When the 16 non-hydroxyl O atoms (those within 4 Å of the defect) at interstitial H (charge +1; as a hydroxyl; nearest metals Ga at 2.4 Å, Ga at 2.5 Å, Ga at 2.6 Å, Ga at 2.6 Å and Ga at 2.7 Å) in Ga2O3 in the amorphous phase is calculated with r2SCAN meta-GGA (remark: not checked against measurements; a learned potential made the glass; without the cell's charged background, about 0.2 eV higher per unit of positive charge), the initial-state contribution to the mean oxygen 1s binding-energy shift from the same atoms in the absence of the defect is 0.13 eV.
We ran r2SCAN meta-GGA on the 14 O atoms (those within 4 Å of the defect) at an O vacancy holding one H (charge -1; as H on metal; the missing O was bonded to 3 Ga; nearest metals Ga at 1.6 Å, Ga at 1.8 Å, Ga at 2.1 Å, Ga at 3.4 Å and Ga at 3.4 Å) in amorphous Ga-Zn oxide (Ga:Zn = 5:1) (remark: not checked against measurements; a learned potential made the glass; metals trap two of the electrons, and in HSE06 such forms are almost never as stable as charge +1; without the cell's charged background, about 0.2 eV higher per unit of positive charge) and found that its initial-state contribution to the mean oxygen 1s binding-energy shift from the same atoms in the absence of the defect is -0.16 eV.
We ran r2SCAN meta-GGA on the 96 O atoms in amorphous InGaZnO4 (cooled at 270 K/ps) (defect-free, quenched sample 2) (remark: not checked against measurements; a learned potential made the glass) and found that its average initial-state O 1s binding energy shift of the 5 atoms bonded to 2 In and 1 Zn, relative to the average over all O atoms is -0.43 eV, its average initial-state O 1s binding energy shift of the 7 atoms bonded to 2 In and 2 Zn, relative to the average over all O atoms is -0.33 eV, its average initial-state chemical shift in O 1s binding energy for the 4 sites that are 3-fold coordinated by indium, referenced to the mean over all oxygen sites is -0.28 eV, its average initial-state O 1s binding energy shift of the 4 atoms bonded to 3 In and 1 Zn, relative to the average over all O atoms is -0.06 eV, its average initial-state O 1s binding energy shift of the 11 atoms bonded to 1 In and 2 Ga, relative to the average over all O atoms is 0.07 eV and its initial-state ⟨ΔE_B⟩ for O 1s (15 sites coordinated by 1 In, 1 Ga and 1 Zn, relative to ⟨E_B⟩ of all O sites) is -0.17 eV.
When the model's 40 O atoms bonded to three Hf in the amorphous HfO2 in a stack of Si(110)/SiO2/HfO2 stack is calculated with PBEsol on HSE06 geometries (remark: atoms' shifts narrowly missed their lab check; one small model of the interface; includes this model's interface dipole), the average initial-state O 1s BE shift vs. the mean BE inside a-SiO2 on the channel's top face is -0.32 eV, the minimum O 1s core-level binding-energy shift (initial-state approximation, referenced to the mean inside the amorphous SiO2 layer on the upper face of the channel) is -0.88 eV and the maximum initial-state (IS) O 1s core-level binding-energy shift, with zero at the mean line inside the a-SiO2 film on the top surface of the channel is -0.05 eV.